Calculated properties

According to PBEsol, hexagonal SrGa₅ (P6/mmm) has a bulk modulus K of 48 GPa.
According to PET-OMAD-S (machine-learned potential), rhombohedral In₄Al₂P₃Sb₂As (R3) has a bulk modulus K of 56 GPa.